DFT results

- glassy (Al2O3)0.471(SiO2)0.382(MgO)0.147: r²SCAN+rVV10 (remark: a learned potential made the glass) density 2.920 g/cm³, Young's modulus 121 GPa, mean coordination of the cations 4.46, mean bond length 1.790 Å, formation energy -3.12 eV/atom
- amorphous La48Si47Ti5 oxynitride with 40% N: hybrid DFT (HSE06) (remark: a learned potential made the glass) computed gap with tail states 3.95 eV
- amorphous Ge25As16Te59: r²SCAN+D3 (remark: a learned potential made the glass) computed gap without tail states 1.02 eV
- glassy (HfO2)0.841(SiO2)0.133(Y2O3)0.026: DFT (r2SCAN) (remark: a learned potential made the glass) static dielectric constant 17.5
- glassy Mg0.48Si0.44Ti0.08O1.163N0.238: DFT (r2SCAN) (remark: a learned potential made the glass) formation energy -2.607 eV/atom
- amorphous Co88B12: DFT (r2SCAN) (remark: a learned potential made the glass) density 8.590 g/cm³, mean coordination 12.4, mean bond length 2.447 Å, formation energy 0.0785 eV/atom
- glassy Ge24Te30S46: r²SCAN+rVV10 (remark: a learned potential made the glass) density 3.793 g/cm³, Young's modulus 15.7 GPa, mean coordination 2.50, mean bond length 2.374 Å, formation energy -0.156 eV/atom
- glassy (HfO2)0.798(Al2O3)0.093(TiO2)0.109: DFT (r2SCAN) (remark: a learned potential made the glass) static dielectric constant 18.0
- amorphous Sb17Te83: a learned potential density 6.062 g/cm³, number density 28.84 atoms/nm³, mean coordination 3.016
- amorphous Ta50Ti20Te30 oxide: r²SCAN+rVV10 (remark: a learned potential made the glass) density 6.332 g/cm³, Young's modulus 78.5 GPa, mean coordination of the cations 5.20, mean bond length 1.955 Å, formation energy -2.54 eV/atom
- glassy Si19C65H16 (at.%, 2.495 g/cc): r²SCAN+rVV10 (remark: a learned potential made the glass) Young's modulus 209 GPa, mean bond length 1.687 Å, formation energy 0.394 eV/atom, pressure 6.9 GPa
- Hf–Ta–Y–O glass (23.6 at.% Hf, 5 at.% Ta, 4.7 at.% Y and 66.7 at.% O): DFT (r2SCAN) (remark: a learned potential made the glass) static dielectric constant 18.8
- glassy Al0.55La0.23Mg0.22O1.249N0.094: r²SCAN with HSE06's shift (remark: a learned potential made the glass) refractive index at 633 nm 1.816
- amorphous B70Al30 oxide: DFT (r2SCAN) (remark: a learned potential made the glass) static dielectric constant 4.63
- glassy (HfO2)0.82(TiO2)0.18: DFT (r2SCAN) (remark: a learned potential made the glass) static dielectric constant 20.7
- amorphous Hf74Si19Al7 oxynitride with 48% N: r²SCAN with HSE06's shift (remark: a learned potential made the glass) computed Tauc gap 3.63 eV, refractive index at 633 nm 2.283
- glassy (SiO2)0.27(TeO2)0.73: r²SCAN+rVV10 (remark: a learned potential made the glass) density 4.779 g/cm³, Young's modulus 44.6 GPa, mean coordination of the cations 4.02, mean bond length 1.873 Å, formation energy -1.57 eV/atom
- glassy (TiO2)0.548(SiO2)0.376(Ta2O5)0.075: DFT (r2SCAN) (remark: a learned potential made the glass) static dielectric constant 11.6
- glassy (SiO2)0.742(Al2O3)0.157(K2O)0.101: r²SCAN with HSE06's shift (remark: a learned potential made the glass) computed Tauc gap 6.51 eV, refractive index at 633 nm 1.498
- In–Zn–Al–O glass (23.7 at.% In, 15.1 at.% Zn, 4.3 at.% Al and 57 at.% O): r²SCAN with HSE06's shift (remark: a learned potential made the glass) refractive index at 633 nm 2.070
- glassy Ge23As46Se31: r²SCAN with HSE06's shift (remark: a learned potential made the glass; this method failed a lab check: Tauc gap, between like materials) computed Tauc gap 0.886 eV
- glassy (SiO2)0.53(MgO)0.47: r²SCAN with HSE06's shift (remark: a learned potential made the glass) computed Tauc gap 5.80 eV, refractive index at 633 nm 1.569
- amorphous Al59Ti29Zr12 oxide: DFT (r2SCAN) (remark: a learned potential made the glass) static dielectric constant 15.0
- amorphous Ta64Lu36 oxide: r²SCAN+rVV10 (remark: a learned potential made the glass) density 8.063 g/cm³, Young's modulus 100 GPa, mean coordination of the cations 5.96, mean bond length 2.081 Å, formation energy -3.28 eV/atom
- glassy Ge50S50 (at.%): DFT (r2SCAN) (remark: a learned potential made the glass) static dielectric constant 19.7
- glassy (In2O3)0.439(SnO2)0.561: DFT (r2SCAN) (remark: a learned potential made the glass) static dielectric constant 15.8
- glassy As24Sb10Se44S22: r²SCAN+rVV10 (remark: a learned potential made the glass) density 4.194 g/cm³, Young's modulus 15.6 GPa, mean bond length 2.430 Å, formation energy -0.0551 eV/atom
- glassy As24Te55Se21: r²SCAN with HSE06's shift (remark: a learned potential made the glass; this method failed a lab check: Tauc gap, between like materials) computed Tauc gap 0.786 eV
- amorphous Ge12Sn11Te39Se38: r²SCAN+rVV10 (remark: a learned potential made the glass) density 5.125 g/cm³, Young's modulus 18.8 GPa, mean coordination 2.57, mean bond length 2.617 Å, formation energy -0.0955 eV/atom
- amorphous Hf71Si29 oxide: r²SCAN+rVV10 (remark: a learned potential made the glass) density 7.130 g/cm³, Young's modulus 114 GPa, mean coordination of the cations 5.57, mean bond length 2.000 Å, formation energy -3.48 eV/atom
- amorphous La64Zr36 oxide: r²SCAN with HSE06's shift (remark: a learned potential made the glass) computed Tauc gap 5.11 eV, refractive index at 633 nm 2.103
- amorphous Si66H34 at 2.132 g/cm³: r²SCAN with HSE06's shift (remark: a learned potential made the glass; this method failed a lab check: refractive index) refractive index at 633 nm 3.579